## a-InGaZnO4 at a low density of 5.53 g/cm³, Zn atom (bonded to 5 O at 1.96 to 2.50 Å), defect-free, quenched sample 8
HSE06 on r2SCAN geometries results
remark: such values missed their lab check; a learned potential made the glass
⁶⁷Zn quadrupole coupling constant (C_Q): -15.5 MHz

## amorphous Ga-Zn oxide (Ga:Zn = 1:2), Zn atom (neighbours O at 1.91, 1.99, 1.99 and 2.03 Å; nearest metal Zn at 2.78 Å; 2.46 Å from the defect) at interstitial H (charge +1; as a hydroxyl; nearest metals Zn at 2.5 Å, Zn at 2.5 Å, Zn at 2.5 Å, Zn at 2.9 Å and Ga at 2.9 Å)
r2SCAN meta-GGA results
remark: such values missed their lab check; a learned potential made the glass
⁶⁷Zn quadrupole coupling constant (C_Q): -19.7 MHz
electric-field-gradient (EFG) asymmetry η: 0.48

## amorphous In-Zn oxide (In:Zn = 1:1), Zn atom (bonded to 4 O at 1.95 to 2.00 Å), defect-free, quenched sample 3
r2SCAN meta-GGA results
remark: such values missed their lab check; a learned potential made the glass
⁶⁷Zn quadrupole coupling constant (C_Q): 9.8 MHz
electric-field-gradient (EFG) asymmetry η: 0.46

## amorphous ternary oxide containing indium and zinc in a mole ratio of 1 to 3, Zn atom (bonded to 4 O; 3.00 Å from the defect) at an O vacancy holding one H (charge -1; as H on metal; the missing O was bonded to 3 In and 1 Zn; nearest metals In at 1.7 Å, Zn at 2.0 Å, Zn at 2.2 Å, Zn at 2.7 Å and Zn at 3.0 Å)
LAK on r2SCAN geometries results
remark: such values missed their lab check; a learned potential made the glass; it may ionize in a larger cell; metals trap two of the electrons, and in HSE06 such forms are almost never as stable as charge +1
⁶⁷Zn quadrupole coupling constant (C_Q): -20.9 MHz